Simulation summary

Task: estimate the TPSS result for 6R-tantalum(IV) selenide (+1% uniaxial strain along [11-20]).
Answer: DOS near E_F (about ±0.2 eV) 0.623 states/eV per atom

Q: What does MGGAC give for AuPTe [Cm, no. 8] (+1.2% uniaxial strain along [010])?
A: The DOS near E_F (about ±0.2 eV) is 0.245 states/eV per atom.

Task: estimate the HSE result for CaNi2AlGa [I-4m2, no. 119].
Answer: DOS near E_F (about ±0.2 eV) 0.410 states/eV per atom

Q: What does r²SCAN give for TiAg2Al [Fm-3m, no. 225] (on the lattice of TiCu2Al)?
A: The DOS near E_F (about ±0.2 eV) is 0.475 states/eV per atom, the Fermi velocity averaged over the Fermi surface is 4.702 10⁵ m/s, the G_Hill is 63.07 GPa, the modulus of elasticity (Hill average) is 176.9 GPa, the elastic stiffness coefficient c11 is 318.4 GPa and the elastic stiffness coefficient c12 is 294.4 GPa.

Task: estimate the LDA (VWN) result for CoPt5Cu4 [P4/mmm].
Answer: DOS near E_F (about ±0.2 eV) 0.919 states/eV per atom, spin polarisation of the electronic states near the Fermi level -19.36 % and highest spin moment of any atom 1.970 μB

Task: estimate the HSE result for TaAu2Cu [P4/mmm, no. 123].
Answer: DOS near E_F (about ±0.2 eV) 0.362 states/eV per atom and Fermi velocity averaged over the Fermi surface 9.161 10⁵ m/s

Q: What does r²SCAN give for LuZn4 [I4/mmm, no. 139]?
A: The DOS near E_F (about ±0.2 eV) is 0.231 states/eV per atom, the G_Hill is 29.18 GPa, the modulus of elasticity (Hill average) is 78.47 GPa, the ν_H is 0.344, the longitudinal sound speed in the polycrystalline material is 3.745 km s⁻¹ and the transverse acoustic velocity v_T in polycrystalline form is 1.825 km s⁻¹.

Task: estimate the GGA-PBEsol result for K2TcFCl5 [I4mm, no. 107].
Answer: DOS near E_F (about ±0.2 eV) 1.296 states/eV per atom

Task: estimate the r²SCAN result for Ba3CoC4 [C2/m, no. 12].
Answer: DOS near E_F (about ±0.2 eV) 0.391 states/eV per atom, G_Hill 15.47 GPa, modulus of elasticity (Hill average) 41.76 GPa, ν_H 0.350, longitudinal sound speed in the polycrystalline material 3.608 km s⁻¹ and transverse acoustic velocity v_T in polycrystalline form 1.732 km s⁻¹

Task: estimate the r²SCAN result for TiSi3NbC5 [P3m1, no. 156] (-1% uniaxial strain along [0001]).
Answer: DOS near E_F (about ±0.2 eV) 0.301 states/eV per atom, E_strain 1.361 meV/atom and σ (uniaxial, tension positive) -3.417 GPa

Task: estimate the r²SCAN result for Hf3Pb2 [P4/mbm, no. 127].
Answer: DOS near E_F (about ±0.2 eV) 0.651 states/eV per atom, G_Hill 51.09 GPa, modulus of elasticity (Hill average) 132.9 GPa, elastic stiffness coefficient c11 165.1 GPa, elastic stiffness coefficient c12 94.58 GPa and elastic stiffness coefficient c13 82.43 GPa

Q: What does HSE give for Y3FeMg5 [P-62m, no. 189] (on the lattice of Y3FeIn5)?
A: The DOS near E_F (about ±0.2 eV) is 0.682 states/eV per atom, the spin polarisation of the electronic states near the Fermi level is -17.58 % and the highest spin moment of any atom is 3.222 μB.

Task: estimate the revTPSS result for Cr2C [Pnnm].
Answer: DOS near E_F (about ±0.2 eV) 0.899 states/eV per atom

Q: What does rSCAN give for La2Pt4InSi3 [P-4m2, no. 115] (remark: doubtful)?
A: The DOS near E_F (about ±0.2 eV) is 0.460 states/eV per atom.

Q: What does optB88-vdW give for VMoSe4 [Cm]?
A: The DOS near E_F (about ±0.2 eV) is 0.634 states/eV per atom.

Q: What does OFR2 give for CuIr7 [Fm-3m] (-1% biaxial strain in the (001) plane)?
A: The DOS near E_F (about ±0.2 eV) is 1.339 states/eV per atom.

Task: estimate the N12 result for Fe6GaSi [P-6m2, no. 187].
Answer: DOS near E_F (about ±0.2 eV) 0.834 states/eV per atom, spin polarisation of the electronic states near the Fermi level -7.94 % and highest spin moment of any atom 2.048 μB

Task: estimate the vdW-DF2 result for ordered Cs1.5Rb1.5Bi [P3m1, no. 156] (+1.6% biaxial strain in the (0001) plane, other dimensions held).
Answer: DOS near E_F (about ±0.2 eV) 0.795 states/eV per atom

Q: What does r²SCAN give for Cu3SbTe4 [I-42m, no. 121] (+3% biaxial strain in the (001) plane)?
A: The DOS near E_F (about ±0.2 eV) is 0.319 states/eV per atom, the E_strain is 9.187 meV/atom and the ⟨σ_∥⟩ (tension positive) is 1.757 GPa.

Task: estimate the DFT-LDA result for Sc4SnSe3 [Cmmm].
Answer: DOS near E_F (about ±0.2 eV) 0.489 states/eV per atom

Q: What does HSE give for Ta6PdPt [Pm-3, no. 200]?
A: The DOS near E_F (about ±0.2 eV) is 0.705 states/eV per atom.

Q: What does GGA-PBEsol give for nickel monotelluride [I4/m, no. 87]?
A: The DOS near E_F (about ±0.2 eV) is 0.694 states/eV per atom, the G_Hill is 25.33 GPa, the modulus of elasticity (Hill average) is 69.35 GPa, the elastic stiffness coefficient c11 is 99.21 GPa, the elastic stiffness coefficient c12 is 80.80 GPa and the elastic stiffness coefficient c13 is 67.59 GPa.

Q: What does HSE give for CrSi2-type tantalum digermanide?
A: The DOS near E_F (about ±0.2 eV) is 0.308 states/eV per atom.

Task: estimate the vdW-DF2 result for ZrW2MoC4 [C2/m, no. 12].
Answer: DOS near E_F (about ±0.2 eV) 0.508 states/eV per atom